DFT results

GeC3 (P-4m2) by DFT (PBE) → density ρ 5.178 g/cm^3, mean nearest-neighbor separation 1.729 Å, average distance from C to its 4 nearest neighbors 1.749 Å, average distance from Ge to its 4 nearest neighbors 1.915 Å
In2H2Cl3F (Fmmm) by DFT (PBE) → density ρ 3.276 g/cm^3, mean nearest-neighbor separation 2.173 Å, lattice parameter a 7.486 Å, unit cell dimension b 9.430 Å, c lattice constant 10.25 Å, average distance from F to its 2 nearest neighbors 2.162 Å
Y2HfB6 (R-3m) by DFT (PBEsol) → density ρ 7.019 g/cm^3, mean nearest-neighbor separation 2.085 Å, lattice parameter a 5.587 Å, c lattice constant 11.06 Å, average distance from Y to its 12 nearest neighbors 2.624 Å, average distance from Hf to its 12 nearest neighbors 2.613 Å
Zn2TiSnO6 (R3) by DFT (PBEsol) → density ρ 6.078 g/cm^3, mean nearest-neighbor separation 1.953 Å, lattice parameter a 5.190 Å, c lattice constant 13.82 Å, average distance from Ti to its 3 nearest neighbors 1.904 Å, average distance from Sn to its 3 nearest neighbors 2.034 Å
HfTiSn2O8 (Imm2) by r2SCAN meta-GGA → density ρ 6.933 g/cm^3, mean nearest-neighbor separation 2.007 Å, lattice parameter a 6.685 Å, unit cell dimension b 6.711 Å, c lattice constant 6.318 Å, average distance from Ti to its 6 nearest neighbors 1.987 Å
Ca6CoNiTi2O12 (R32) by DFT (PBEsol) → density ρ 4.174 g/cm^3, mean nearest-neighbor separation 2.061 Å, lattice parameter a 9.212 Å, c lattice constant 10.49 Å, average distance from Ni to its 6 nearest neighbors 2.142 Å, average distance from Co to its 6 nearest neighbors 2.133 Å
In3AlGa2N6 (Cm) by DFT (PBEsol) → density ρ 6.255 g/cm^3, mean nearest-neighbor separation 1.994 Å, lattice parameter a 12.31 Å, unit cell dimension b 3.330 Å, c lattice constant 7.982 Å, angle between the a and c axes of the conventional cell 105.1 degrees
KNa5Au2O2 (I4/mmm) by DFT (PBEsol) → density ρ 4.749 g/cm^3, mean nearest-neighbor separation 2.503 Å, lattice parameter a 6.449 Å, c lattice constant 9.753 Å, average distance from K to its 2 nearest neighbors 2.584 Å, average distance from Na to its 2 nearest neighbors 2.286 Å